As1 Ca4 Ge1 in P4/mmm
functional: PET-OMat-S (machine-learned potential)
heat of formation: -0.78 eV atom⁻¹

Li2 Rb1 Sb1 in R3m
functional: r2SCAN
heat of formation: -0.67 eV atom⁻¹

Ca1 P2 Ru2 in I4/mmm
functional: PET-OMat-S (machine-learned potential)
heat of formation: -0.91 eV atom⁻¹

Ir2 Mn1 Ru1 V2 in I4mm
functional: PBEsol
heat of formation: -0.20 eV atom⁻¹

F1 H3 K2 Mg1 in Immm
functional: BLYP
remark: doubtful: it includes the strain energy of another functional's geometry
heat of formation: -1.05 eV atom⁻¹

AgHg2GaSe2S2 in Cm
functional: r2SCAN
heat of formation: -0.36 eV atom⁻¹

Ba1 Cu1 Li1 Si1 in R3m
functional: r2SCAN+SOC
heat of formation: -0.32 eV atom⁻¹

As4 In5 Sb1 in I$\bar{4}$m2
functional: r2SCAN+D3(BJ)-ATM
heat of formation: -0.33 eV atom⁻¹

Al1 Na1 Po2 in I4/mcm
functional: LDA
remark: doubtful: it includes the strain energy of another functional's geometry
heat of formation: -0.42 eV atom⁻¹

CaCd2La in Fm-3m
functional: PBEsol
heat of formation: -0.37 eV atom⁻¹

Mo7Cu in P4/mmm
functional: HSE06
remark: doubtful: it includes the strain energy of another functional's geometry
heat of formation: 0.22 eV atom⁻¹

WNi6In in P4/mmm
functional: r2SCAN
heat of formation: -0.06 eV atom⁻¹

Ba2 O6 Pd1 Ti1 in Fm$\bar{3}$m
functional: r2SCAN
heat of formation: -2.54 eV atom⁻¹

SrMg2Sn2 in I4/mmm
functional: rev-vdW-DF2
heat of formation: -0.48 eV atom⁻¹

BeCu2GeTe3Se in P1
functional: r2SCAN
heat of formation: -0.26 eV atom⁻¹

MoPtS3Te in P3m1
functional: r2SCAN-L
remark: doubtful: it includes the strain energy of another functional's geometry
heat of formation: -0.40 eV atom⁻¹

Al2 Ga1 N5 Sc2 in R$\bar{3}$m
functional: HSE06
remark: doubtful: it includes the strain energy of another functional's geometry
heat of formation: -1.32 eV atom⁻¹

InGaAl2P4 in P3m1
functional: r2SCAN
heat of formation: -0.57 eV atom⁻¹

Al4 Bi2 P1 Sb1 in I$\bar{4}$
functional: MACE-MPA-0 (machine-learned potential)
heat of formation: -0.12 eV atom⁻¹

Cd2 Ga1 Na1 Se4 in Pmn2$_1$
functional: BLYP
remark: doubtful: it includes the strain energy of another functional's geometry
heat of formation: -0.77 eV atom⁻¹

Ag1 Cu1 In2 in Amm2
functional: mBEEF
remark: doubtful: it includes the strain energy of another functional's geometry
heat of formation: 0.01 eV atom⁻¹

Br1 Cl5 Cs1 Ti1 Tl1 in Imm2
functional: r2SCAN+SOC
heat of formation: -1.82 eV atom⁻¹

Cs2 Na2 Se1 Te1 in P4mm
functional: PBEsol
heat of formation: -1.06 eV atom⁻¹

Br3 Cl1 Cs1 Cu2 Tl1 in P1
functional: PBEsol
heat of formation: -0.87 eV atom⁻¹